Simulation summary

r2SCAN+rVV10 run on BaTiO₃ perovskite, coherent (001) layer, biaxial misfit strain u_m = -1%, Cm phase, pseudo-cubic axes ordered a ≤ b (remark: not checked against measurements; functionals give different space groups; the cell is polar, so this may be a frozen ferroelectric's response) finished: ionic polarization from formal charges = 23.3 μC/cm²
PBEsol run on bare α-Al2O3(0001), band of the Al-O stretch of O bonded to two Al and Hf (mixed with the skeletal bend at Al bonded to six O; one mode per cell) at the reacting site after the step HfCl4 → HfCl3* + Cl*, 1.4 nm² cell (remark: such values missed their lab check in r2SCAN+rVV10; the product may have lower forms; less sure, as it couples to atoms that were held) finished: harmonic wavenumber = 722 cm-1
r2SCAN run on amorphous InGaZnO₄ quenched at 270 K/ps, O atom (bonded to 2 Ga and 1 Zn; 3.15 Å from the defect) at an O vacancy holding one H (charge -1; as H on metal; the missing O was bonded to 1 In and 3 Zn; nearest metals In at 1.6 Å, In at 1.8 Å, Zn at 2.0 Å, Zn at 3.6 Å and In at 3.9 Å) (remark: such values missed their lab check; a learned potential made the glass; metals trap two of the electrons, and in HSE06 such forms are almost never as stable as charge +1; includes a lasting rearrangement of the glass) finished: quadrupole coupling C_Q of ¹⁷O = 5.60 MHz, field-gradient asymmetry η = 0.63
PBEsol ΔSCF on r2SCAN+rVV10 geometries run on Mo(110) surface with a 1/2 ML (2×1) oxygen overlayer in threefold sites, Cl atom (bonded to 3 Mo of the surface) of reacted MoCl5 (split into Cl4Mo (on Mo and O) and Cl (on Mo)), adsorbate coverage of 0.89 per nm² (remark: its lab check passed, but had no case like this; other products may be lower) finished: core-level Cl 2p3/2 binding energy (from the Fermi level, calibrated to one measured line) = 198.99 eV
r2SCAN run on GaN (wurtzite), Zn content 8.33% and Nb content 4.17% of cation sites, cell relaxed to zero stress, single Ga₄₂Zn₄Nb₂N₄₈ SQS, lowest-energy polarization inversion path found with no imposed uniformity, 48 f.u. (remark: not checked against measurements) finished: switching barrier = 108.0 meV per formula unit
r2SCAN+rVV10 run on polar o-Hf₀.₅Zr₀.₅O₂ co-doped on the cation sublattice with La (12.5%) and Ta (12.5%), cell and ions relaxed to zero stress, single Hf₁₂Zr₁₂La₄Ta₄O₆₄ SQS cell (remark: the polar phase is strongly distorted) finished: mean static permittivity (at fixed strain) = 38.3, static permittivity along the long axis a (at fixed strain) = 23.1, static permittivity along b (at fixed strain) = 36.5, static permittivity along the polar axis c (at fixed strain) = 55.4
transition-state theory on rev-vdW-DF2//r2SCAN+rVV10 (no better than guessing on published processes) run on bare Cu(111) versus methylated amorphous SiO₂ (a model of SiOCH), with 2.8 Si-CH₃ and 1.4 OH per nm², initial uptake of (ethylcyclopentadienyl)(pyrrolyl)ruthenium after the inhibitor bis(dimethylamino)dimethylsilane (100 Pa; a layer with a one-molecule gap in each cell wherever it stays, which leaves SiOCH with none), precursor gas at 10 Pa (remark: this method missed its lab check on sticking probabilities; first steps on ideal surfaces, not a film's selectivity; one patch of a glass that a learned potential made; the limits are for a further step that takes 1 s or no time; the slab may have a lower form; this approach missed its lab check on selectivity; uptake on Cu(111) may be too high) finished: lower limit of log10 of the uptake rate on Cu(111) over that on SiOCH (150 °C) = 3.6, lower limit of log10 of the uptake rate on Cu(111) over that on SiOCH (250 °C) = 2.2, lower limit of log10 of the uptake rate on Cu(111) over that on SiOCH (350 °C) = 1.4, upper limit of log10 of the uptake rate on Cu(111) over that on SiOCH (150 °C) = 12.8, upper limit of log10 of the uptake rate on Cu(111) over that on SiOCH (250 °C) = 4.7, upper limit of log10 of the uptake rate on Cu(111) over that on SiOCH (350 °C) = 3.4
harmonic transition-state theory on r2SCAN+rVV10//rev-vdW-DF2 run on reaction NH* → H* + N* on Ni/Si-terminated NiSi(010) (axes b < a < c) (remark: the same calculation in rev-vdW-DF2 missed its lab check on barriers) finished: log10 of the forward rate constant in s⁻¹ (200 °C) = -1.1, log10 of the forward rate constant in s⁻¹ (300 °C) = 1.4, log10 of the forward rate constant in s⁻¹ (400 °C) = 3.2, log10 of the backward rate constant in s⁻¹ (300 °C, per site at unit coverages) = 1.4
LAK + Boltzmann transport with a constant mean free path run on rhodium indium lead sulfide Rh₃InPbS₂ (#166), r2SCAN lattice parameters and atomic positions (remark: the same calculation in r2SCAN missed its lab check; a component's sign depends on the scattering that is assumed; so anisotropic that a polycrystal's value can lie far from the mean) finished: ordinary weak-field Hall coefficient at 295 K (negative if electron-like) (field along a) = 24.3 ×10⁻¹⁰ m³/C, ordinary weak-field Hall coefficient at 295 K (negative if electron-like) (field along c) = -15.1 ×10⁻¹⁰ m³/C, ordinary weak-field Hall coefficient at 295 K (negative if electron-like) (averaged over directions) = 11.2 ×10⁻¹⁰ m³/C
HSE06 on r2SCAN geometries run on amorphous In2O3, In atom (neighbours O at 2.02, 2.08, 2.12, 2.20 and 2.24 Å; nearest metal In at 3.22 Å; 2.21 Å from the defect) at an O vacancy (charge +2; the missing O was bonded to 3 In; nearest metals In at 2.2 Å, In at 2.4 Å, In at 2.6 Å, In at 3.2 Å and In at 3.6 Å) (remark: such values missed their lab check, which had only other elements; a learned potential made the glass) finished: quadrupole coupling C_Q of ¹¹⁵In = -278 MHz, field-gradient asymmetry η = 0.60
r2SCAN with HSE06 band edges run on yttrium aluminum nitride YAl₃N₄ (#8), Ru at the Al position, ordered alloy, Wyckoff position 2a, neighbors: 4 N, mean distance 1.95 Å, optimal growth conditions for incorporation on this site, element-referenced chemical potentials Ru: 0 eV, Al: -2.23 eV (remark: the host itself is unstable; the chemical potentials are unsure; not checked against measurements) finished: formation energy with Fermi level at valence band top (charge +2) = 0.02 eV, formation energy with Fermi level at valence band top (charge +1) = 1.03 eV, formation energy with Fermi level at valence band top (charge 0) = 3.05 eV, formation energy with Fermi level at valence band top (charge -1) = 5.74 eV, formation energy with Fermi level at valence band top (charge -2) = 9.23 eV, formation energy with Fermi level at valence band top (charge -3) = 13.14 eV
RPBE//r2SCAN+rVV10 run on otherwise clean Si(001)-2×1, with one Ge atom just under the site, reaction SiH2* → SiH* + H* (decomposition of an adsorbed fragment; the group's H moves to a surface Si atom that is bonded to its site) bridging neighbouring atoms of two dimers in one row (Si and Si), 2.36 nm² cell (remark: not checked against measurements; a state with two lone dangling bonds may have a lower, spin-polarized form) finished: reaction energy = 0.15 eV
r2SCAN+rVV10 run on bare Ir(111) surface, Cl atom (bonded to Si, and to Ir of the surface; Cl-Si 2.43 Å, Cl-surface Ir 2.42 Å; one of 2 alike) of intact adsorbed SiHCl3, adsorbate coverage of 0.98 per nm² (remark: partly dissociated, with a bond stretched by over 18%; at best metastable, as a reacted form is lower) finished: height above the adsorbate-free surface's top heavy atom = 2.4 Å
B2GP-PLYP-D3(BJ)//ωB97X-D3(BJ) run on gas-phase ion-pair formation e⁻ + SiCl2(NEtMe) → SiCl2⁻ + NEtMe⁺ (rearranged) + e⁻ (remark: not checked against measurements) finished: thermochemical threshold energy at 0 K = 6.32 eV
PBE0-D3(BJ)//ωB97X-D3(BJ) run on gas-phase dissociation GeH3(tBu) → GeH3 + tBu (remark: not checked against measurements) finished: bond dissociation energy at 0 K = 2.79 eV
PBEsol ΔSCF on r2SCAN+rVV10 geometries run on low-cristobalite SiO₂ (101) facet terminated by single silanols at 4.9/nm², O atom (in C4H15HfN2O3Si; bonded to Si and Hf; accepting an H bond from O) of the adsorbed product of the step Hf-O-H* + SiH(NMe2)3 → Hf-O-SiH(NMe2)2* + HNMe2 (earlier: HfCl4 binds at O-H and loses Cl as HCl, then H2O replaces the grafted group's Cl with OH, releasing HCl (three times)), adsorbate coverage of 0.61 per nm² (remark: its lab check passed, but had no case like this; the product may have lower forms) finished: core-level O 1s binding energy (from the vacuum level of the adsorbate-free surface, calibrated to one measured line) = 536.85 eV, core-level O 1s binding-energy shift (relative to the substrate's own line) = -1.10 eV
PBEsol run on Lu₅In₃ intermetallic (#193), r2SCAN lattice parameters and atomic positions (remark: a lower, magnetic state may exist) finished: product ρλ of resistivity and mean free path (constant mean free path, along a) = 27.4 ×10⁻¹⁶ Ω m², product ρλ of resistivity and mean free path (constant mean free path, along c) = 22.0 ×10⁻¹⁶ Ω m², product ρλ of resistivity and mean free path (constant mean free path, from the conductivity's mean over directions) = 25.3 ×10⁻¹⁶ Ω m²
r2SCAN+rVV10 run on Nb(110) + 0.8 F nm⁻² (terrace), etch step *NbF2 + *F → NbF3(g) (the Nb is an adatom, and takes F from the terrace), 1.23 nm² surface cell (remark: not checked against measurements) finished: reaction energy (to the adsorbed products, before desorption) = 0.63 eV
optB88-vdW//rev-vdW-DF2 run on reaction Ru(Me-amd)2(CO)2(g) + 1/8 chd(g) → Ru(s) + 2 CH3NC(CH3)NCH2(g) + 2 CO(g) + 3/4 CH4(g), Me-amd: N,N'-dimethylacetamidinate, chd: 1,3-cyclohexadiene (remark: this method missed its lab check, putting depositions too far uphill) finished: electronic reaction energy = 3.83 eV, reaction free energy with each gas at 1 bar (200 °C) = 0.91 eV, reaction free energy with each gas at 1 bar (300 °C) = 0.38 eV, reaction free energy with each gas at 1 bar (400 °C) = -0.16 eV
r2SCAN ΔSCF on HSE06 geometries run on SiO2 on Si3N4 (model 2), N atom (bonded to 1 H at 1.01 Å and 2 Si at 1.72 to 1.74 Å; 3.6 Å into the amorphous Si3N4 from the interface) in a stack (remark: atoms' shifts narrowly missed their lab check; one small model of the interface) finished: core-level N 1s binding-energy shift (relative to the mean line inside the amorphous Si3N4) = 0.26 eV
ωB97M-V//ωB97X-D3(BJ) run on gas-phase ion-pair formation e⁻ + AsH2(NHMe) → AsH(NHMe)⁺ + H⁻ + e⁻ (remark: not checked against measurements) finished: thermochemical threshold energy at 0 K = 9.12 eV
DD-PBE0 on HSE06 geometries run on monoclinic hafnium oxide (#14), Co at the Hf position, charge -1, spin 2, about C1 symmetry, nucleus: Co with 5 O at 1.92 to 2.26 Å, part of the defect and with the most spin (remark: not checked against measurements; the sign means little, as η is near 1) finished: quadrupole coupling eQVzz/h of ⁵⁹Co = 181 MHz
rev-vdW-DF2 run on CHOH* → COH* + H* on Rh(111) (remark: not checked against measurements) finished: reaction energy (each species adsorbed separately) = -0.88 eV
LDA run on AlN (wurtzite), Ca content 16.7% and Hf content 16.7% of cation sites, (0001) film, +1% epitaxial strain, one Al₃₂Ca₈Hf₈N₄₈ SQS supercell, single-domain state (remark: not checked against measurements) finished: elastic constant C11 = 265 GPa, elastic constant C12 = 133 GPa, elastic constant C13 = 120 GPa, elastic constant C33 = 192 GPa, elastic constant C44 = 87 GPa